DFT results

compound  case  functional  remark  result
Si-terminated (021) surface of C49-TiSi2 containing one Mg-on-Ti point defect at a depth of 1.0 Å  a < c < b, off-site Mg after relaxation  r²SCAN+rVV10 on rescaled rev-vdW-DF2 geometries  the same calculation in rev-vdW-DF2 missed its lab check on pure metals; the real surface would probably be partly covered by its own adatoms  reaction energy ΔE for host + Mg(s) → Mg-substituted host + Ti(s) 1.76 eV; segregation energy relative to the equivalent site 4.5 Å below the surface (negative if this site is favored) -1.27 eV
Ni in place of one Ru atom in the top plane of the Ru(10-11) surface  -  r²SCAN+rVV10 on rescaled rev-vdW-DF2 geometries  the same calculation in rev-vdW-DF2 missed its lab check on pure metals  energy of substituting an atom from ferromagnetic solid nickel for ruthenium, with the removed atom going to solid ruthenium -0.17 eV; segregation energy relative to the equivalent site 4.4 Å below the surface (negative if this site is favored) -0.62 eV
Sc in place of one Mo atom 2.4 Å below the Si-terminated hexagonal MoSi2(10-11) surface  -  r²SCAN+rVV10 on rescaled rev-vdW-DF2 geometries  the same calculation in rev-vdW-DF2 missed its lab check on pure metals  reaction energy ΔE for host + Sc(s) → Sc-substituted host + Mo(s) 0.59 eV; segregation energy relative to the equivalent site 4.6 Å below the surface (negative if this site is favored) -0.08 eV
single Ti-for-Al substitution in the terminating Al plane of NiAl(100)  -  BEEF-vdW on rescaled rev-vdW-DF2 geometries  the same calculation in rev-vdW-DF2 missed its lab check on pure metals; the clean slab may be magnetic  reaction energy ΔE for host + Ti(s) → Ti-substituted host + Al(s) 0.32 eV